First-principles data

According to DD-PBE0 on HSE06 geometries, C substituting for O (C_O) in cassiterite (SnO2) (charge -1, spin 1/2, about C2v symmetry, nucleus: Sn with 6 O at 2.03 to 2.07 Å, 4.85 Å from the atom with the most spin, mean of 4 alike) (remark: rough, as it's sensitive to the k-mesh; the isotropic part lacks core polarization) has an isotropic component of the tin-119 hyperfine tensor of -23.8 MHz and an A_dip(¹¹⁹Sn) (A∥ = A_iso + 2A_dip) of -1.59 MHz.